First-principles data

| Compound | Space group | Theory | Remark | Formation energy per atom [eV atom⁻¹] |
|---|---|---|---|---|
| KGaH | R-3m | WC | - | -0.3 |
| Pd₂V₃ | I4/mmm, tetragonal | revTPSS | - | -0.2 |
| RhAg5 | P4/mmm | r2SCAN | - | 0.1 |
| Ca2Ag3Sn | R-3m | r2SCAN | - | -0.4 |
| Ag₃Pd₂ | R3̄m, rhombohedral | PBEsol | - | 0.0 |
| ordered PbS₀.₂₅Te₀.₇₅ | R3̄m, rhombohedral | WC | doubtful: it includes the strain energy of another functional's geometry | -0.4 |
| AlO₂SSb | P4mm, tetragonal | LAK | - | -1.8 |
| CuIr₂Pt | Fm3̄m, cubic | MS0 | - | 0.3 |
| Ba₂GeTe₄ | P2₁/m, monoclinic | HSE06 | - | -1.2 |
| ordered K₁.₅Na₀.₅O | P4̄m2, tetragonal | SevenNet-0 (machine-learned potential) | - | -1.1 |
| ordered Nb₀.₅Ta₀.₅Al₅ | P312, trigonal | r2SCAN-L | - | -0.2 |
| AlBi₂N₅Sc₂ | R3m, rhombohedral | optB86b-vdW | doubtful: it includes the strain energy of another functional's geometry | -0.7 |